First-principles data

When Ba2MgIn2As4 [C2/m, monoclinic] is calculated with r²SCAN+rVV10, the elastic modulus c44 is 20.2 GPa, the elastic modulus c55 is 22.1 GPa, the elastic modulus c66 is 21.3 GPa, the elastic modulus c15 is -2.5 GPa, the elastic modulus c25 is 2.6 GPa and the elastic modulus c35 is 2.7 GPa.
When copper aluminium ditelluride [I-42d, tetragonal] is calculated with r²SCAN+rVV10, the elastic modulus c11 is 82.0 GPa, the elastic modulus c12 is 46.4 GPa, the elastic modulus c13 is 47.7 GPa, the elastic modulus c33 is 81.9 GPa, the elastic modulus c44 is 36.8 GPa and the elastic modulus c66 is 36.2 GPa.
When K8(H6TeO6)(P8O24)·2H2O [P-1, triclinic] is calculated with DFT (r2SCAN), the elastic modulus c45 is 0.7 GPa, the elastic modulus c46 is -0.2 GPa and the elastic modulus c56 is -0.8 GPa.
When LaY2Co2 [C2/c, monoclinic] is calculated with DFT (r2SCAN), the elastic modulus c11 is 47.2 GPa, the elastic modulus c12 is 39.6 GPa, the elastic modulus c13 is 20.5 GPa, the elastic modulus c22 is 61.2 GPa, the elastic modulus c23 is 40.5 GPa and the elastic modulus c33 is 81.7 GPa.
When AgHgPS4 [Pc, monoclinic] is calculated with DFT (r2SCAN), the elastic modulus c46 is 0.0 GPa.
We ran r²SCAN+rVV10 on Tl2BiP2S7 [C2/c, monoclinic] and found that its elastic modulus c46 is 1.2 GPa.
We ran DFT (r2SCAN) on thortveitite-type cadmium diarsenate and found that its elastic modulus c46 is 4.0 GPa.
When Y3AlC3 [Pmma, orthorhombic] is calculated with r²SCAN+rVV10, the elastic modulus c44 is 54.4 GPa, the elastic modulus c55 is 53.5 GPa and the elastic modulus c66 is 52.2 GPa.
When YMgAg4 [C2/m, monoclinic] is calculated with DFT (r2SCAN), the elastic modulus c44 is 49.2 GPa, the elastic modulus c55 is 28.2 GPa, the elastic modulus c66 is 41.7 GPa, the elastic modulus c15 is 2.6 GPa, the elastic modulus c25 is -5.4 GPa and the elastic modulus c35 is 6.4 GPa.
When ordered TiGa0.5Al1.5 [Cmmm, orthorhombic] is calculated with DFT (r2SCAN), the elastic modulus c44 is 101 GPa, the elastic modulus c55 is 100 GPa and the elastic modulus c66 is 87.5 GPa.
When K2MnP2O7 [P21/c, monoclinic] is calculated with r²SCAN+U, the elastic modulus c46 is 0.7 GPa.
We ran DFT (r2SCAN) on RhPdInSn [F-43m, cubic] and found that its elastic modulus c11 is 171 GPa, its elastic modulus c12 is 133 GPa and its elastic modulus c44 is 40.8 GPa.
When Cs2SrCdSb2 [Pmc21] is calculated with r²SCAN+rVV10, the elastic modulus c11 is 49.4 GPa, the elastic modulus c12 is 18.1 GPa, the elastic modulus c13 is 15.4 GPa, the elastic modulus c22 is 38.8 GPa, the elastic modulus c23 is 10.5 GPa and the elastic modulus c33 is 37.9 GPa.
We ran r²SCAN+rVV10 on C12H14N2O3 [P-1, triclinic] and found that its elastic modulus c44 is 5.0 GPa, its elastic modulus c55 is 7.4 GPa, its elastic modulus c66 is 6.7 GPa, its elastic modulus c14 is -1.0 GPa, its elastic modulus c15 is 5.2 GPa and its elastic modulus c16 is 0.9 GPa.
We ran DFT (r2SCAN) on CaBi2PdO6 [R3] and found that its elastic modulus c11 is 156 GPa, its elastic modulus c12 is 122 GPa, its elastic modulus c13 is 62.5 GPa, its elastic modulus c33 is 114 GPa, its elastic modulus c44 is 41.6 GPa and its elastic modulus c14 is -9.7 GPa.
We ran DFT (r2SCAN) on Ba7Nb6O21 [R-3m] and found that its elastic modulus c11 is 260 GPa, its elastic modulus c12 is 90.0 GPa, its elastic modulus c13 is 81.5 GPa, its elastic modulus c33 is 211 GPa, its elastic modulus c44 is 60.2 GPa and its elastic modulus c14 is 10.5 GPa.
We ran r²SCAN+U on Ag2MgMnO4 [P2/m, monoclinic] and found that its elastic modulus c11 is 222 GPa, its elastic modulus c12 is 61.9 GPa, its elastic modulus c13 is 81.8 GPa, its elastic modulus c22 is 242 GPa, its elastic modulus c23 is 81.6 GPa and its elastic modulus c33 is 429 GPa.
When CsYP4O12 [P21/c, monoclinic] is calculated with DFT (r2SCAN), the elastic modulus c44 is 55.0 GPa, the elastic modulus c55 is 36.1 GPa, the elastic modulus c66 is 42.8 GPa, the elastic modulus c15 is -8.8 GPa, the elastic modulus c25 is -15.5 GPa and the elastic modulus c35 is -7.0 GPa.
When MgGa6 [P4/mmm, tetragonal] is calculated with DFT (r2SCAN), the elastic modulus c11 is 95.7 GPa, the elastic modulus c12 is 30.8 GPa, the elastic modulus c13 is 46.6 GPa, the elastic modulus c33 is 84.1 GPa, the elastic modulus c44 is 8.2 GPa and the elastic modulus c66 is 18.0 GPa.
We ran DFT (r2SCAN) on CaIn5Ga [P4/mmm, tetragonal] and found that its elastic modulus c11 is 61.1 GPa, its elastic modulus c12 is 28.4 GPa, its elastic modulus c13 is 38.5 GPa, its elastic modulus c33 is 57.3 GPa, its elastic modulus c44 is 11.5 GPa and its elastic modulus c66 is 12.5 GPa.
We ran DFT (r2SCAN) on Hf2N2Te [Immm, orthorhombic] and found that its elastic modulus c44 is 20.1 GPa, its elastic modulus c55 is 62.0 GPa and its elastic modulus c66 is 115 GPa.
We ran r²SCAN+U on La2MgCoO6 [R-3, rhombohedral] and found that its elastic modulus c15 is 15.6 GPa.
We ran r²SCAN+U on Ca2MnAlO5 [Ima2, orthorhombic] and found that its elastic modulus c11 is 190 GPa, its elastic modulus c12 is 119 GPa, its elastic modulus c13 is 98.1 GPa, its elastic modulus c22 is 222 GPa, its elastic modulus c23 is 77.7 GPa and its elastic modulus c33 is 244 GPa.
When Ti2ReB2 [P4/mbm, tetragonal] is calculated with DFT (r2SCAN), the elastic modulus c11 is 564 GPa, the elastic modulus c12 is 122 GPa, the elastic modulus c13 is 137 GPa, the elastic modulus c33 is 454 GPa, the elastic modulus c44 is 212 GPa and the elastic modulus c66 is 202 GPa.
We ran DFT (r2SCAN) on Na2LiAu3 [P63/mmc, hexagonal] and found that its elastic modulus c11 is 121 GPa, its elastic modulus c12 is 57.8 GPa, its elastic modulus c13 is 28.0 GPa, its elastic modulus c33 is 71.9 GPa and its elastic modulus c44 is 15.6 GPa.
When Y2GaS [Cmcm, orthorhombic] is calculated with DFT (r2SCAN), the elastic modulus c44 is 44.1 GPa, the elastic modulus c55 is 86.0 GPa and the elastic modulus c66 is 46.8 GPa.
When lithium yttrium iodide [C2, monoclinic] is calculated with r²SCAN+rVV10, the elastic modulus c44 is 8.3 GPa, the elastic modulus c55 is 8.1 GPa, the elastic modulus c66 is 12.3 GPa, the elastic modulus c15 is 1.0 GPa, the elastic modulus c25 is -1.0 GPa and the elastic modulus c35 is -1.0 GPa.
When LaYS3 [Pnma] is calculated with r²SCAN+rVV10, the elastic modulus c44 is 19.5 GPa, the elastic modulus c55 is 38.1 GPa and the elastic modulus c66 is 37.9 GPa.
We ran r²SCAN+U on Fe4OF6 [C2/c, monoclinic] and found that its elastic modulus c11 is 176 GPa, its elastic modulus c12 is 88.8 GPa, its elastic modulus c13 is 88.5 GPa, its elastic modulus c22 is 164 GPa, its elastic modulus c23 is 90.4 GPa and its elastic modulus c33 is 181 GPa.
We ran r²SCAN+rVV10 on Ag4GeTe3 [Cc, monoclinic] and found that its elastic modulus c11 is 55.8 GPa, its elastic modulus c12 is 34.6 GPa, its elastic modulus c13 is 34.4 GPa, its elastic modulus c22 is 50.8 GPa, its elastic modulus c23 is 31.2 GPa and its elastic modulus c33 is 54.1 GPa.
When Ta4SnC2As [P-6m2, hexagonal] is calculated with DFT (r2SCAN), the elastic modulus c11 is 308 GPa, the elastic modulus c12 is 118 GPa, the elastic modulus c13 is 168 GPa, the elastic modulus c33 is 323 GPa and the elastic modulus c44 is 131 GPa.
We ran r²SCAN+rVV10 on C12H18Cu4I4N4 [P-1, triclinic] and found that its elastic modulus c44 is 18.6 GPa, its elastic modulus c55 is 11.3 GPa, its elastic modulus c66 is 8.3 GPa, its elastic modulus c14 is -4.2 GPa, its elastic modulus c15 is 0.4 GPa and its elastic modulus c16 is -1.5 GPa.